First-principles data

compound; space group; system; expt.; method; remark; result
Ge₉Se₁₆F₄; I4̄, no. 82; -; -; HSE06; -; calculated band gap 2.5 eV
α′-P4Se3; Pnma; -; -; r²SCAN+rVV10; -; magnetic moment 0.0 μB per atom
SrYMgTaO₆; Pc, no. 7; (1 1 2) surface plane; -; r2SCAN; -; surface energy 1.4 J/m²
CaTi₂Ta₄N₁₀; Cm, no. 8; -; -; r2SCAN; -; magnetic moment 0.0 μB per atom
ZnNi3O7; R-3; (0001) surface, on: cation; -; r²SCAN+U; -; "adsorption energy of H2O on a metal or metalloid ion -0.88 eV; adsorption energy of NH3 on a metal or metalloid ion -1.17 eV; adsorption energy of H2O on a metal or metalloid ion less that of NH3 0.29 eV"
Fe₇Co₈Al; Pm3̄m, no. 221; (2 1 1) surface plane; -; r2SCAN; -; surface energy 2.9 J/m²
Bi₃GaMo₂O₁₂; P4̄, no. 81; (0 0 1) surface plane; -; r2SCAN; -; ionization energy 7.3 eV
Ta26C27; R-3m; (10-14) surface; -; r2SCAN; -; surface energy 2.4 J/m²
LiZr₂N₃; P3̄m1, no. 164; -; -; r2SCAN; -; "binding energy of a hydrogen-like donor 12.6 meV; orbital radius of a hydrogen-like donor 15.0 Å; static permittivity that screens a point charge 36.0"
MoBe2; P63/mmc; (11-20) surface; -; r2SCAN; -; surface energy 3.3 J/m²
Sr₄NiO₆; R3̄c, no. 167; element: O, face: (1 1 0); -; r2SCAN; -; energy of a vacancy of O in a face 1.82 eV
KLaCu₂Sb₂S₆; Pmn2₁, no. 31; -; -; r²SCAN+rVV10; -; volume 23 Å³ per atom
AlSi2AsTe6; R3; -; -; r2SCAN; -; magnetic moment 0.0 μB per atom
Zr₄Mn₃Fe₃Ni₂; P6̄m2, no. 187; -; -; r2SCAN; -; "largest atomic moment 3.17 μB; magnetisation 0.86 T; size of the spin polarisation at Fermi level 10 %; lead of parallel spins over the best other order 5 meV per magnetic atom"
PuO₂(SO₄); P2₁/c, no. 14; -; -; r²SCAN+rVV10; -; calculated band gap 1.4 eV
Cs₄TiO₄; P4₂/nmc, no. 137; -; -; HSE06; -; "calculated least direct gap 4.82 eV; calculated band gap with spin-orbit coupling 4.75 eV"
Sr3Y8CuF32; P1; -; -; r²SCAN0; -; energy above competing phases 55 meV/atom
Ba₂Mg(BO₃)₂; R3̄m, no. 166; -; -; r²SCAN+rVV10; -; "shear modulus 31 GPa; Young's modulus 85 GPa"
Er₂CoSbI₂; P3m1, no. 156; neutral iodine vacancy, I-rich growth conditions; -; r²SCAN+rVV10; -; formation energy 3.4 eV
FrRbS; P6̄2m, no. 189; -; -; rev-vdW-DF2; -; formation energy -1.1 eV per atom
zinc-blende GaAs; F-43m; -; bulk modulus 75 GPa (cubic); r²SCAN+rVV10; -; bulk modulus 75 GPa
Ag14Hg6TcSi7O28; C2; -; -; r2SCAN; -; calculated band gap 0.0 eV
LaGdBi14Te16Se16; P1; -; -; r²SCAN+rVV10; the magnetic order is undecided; magnetic moment 0.1 μB per atom
Sc₃Hf₂In₃; P6₃/mcm, no. 193; -; -; r2SCAN; the magnetic order is undecided; "largest atomic moment 0.20 μB; magnetisation 0.00 T; size of the spin polarisation at Fermi level 0.00 %; lead of parallel spins over the best other order -1 meV per magnetic atom"
SnGe₁₅Si₈; P4̄2m, no. 111; (1 1 3) surface plane; -; r2SCAN; may be polar; surface energy 1.3 J/m²
Ba₇I₂F₁₂; P3̄m1, no. 164; -; -; r2SCAN; -; magnetic moment 0.0 μB per atom
Nd₄C₃O₄; P2/m, no. 10; -; -; r2SCAN; 4f moments left out; magnetic moment 0.0 μB per atom
Cu₂MgTiO₄; P2/c, no. 13; -; -; HSE06; -; calculated band gap 2.5 eV
Cs2ZnO2; I4/mmm; -; -; r2SCAN; -; formation energy -1.4 eV per atom
CaPaSb2; P4/mmm; -; -; r2SCAN; -; "shear modulus 33 GPa; Young's modulus 84 GPa"
MnFeCrO₄; Imma, no. 74; -; -; r²SCAN+U; -; "overpotential of oxygen evolution 0.83 V; free energy of the step from OH to O 1.05 eV; free energy of adsorbed OH 0.71 eV"
W₂B; I4/mcm, no. 140; (3 1 2) surface plane; -; r2SCAN; -; work function 4.6 eV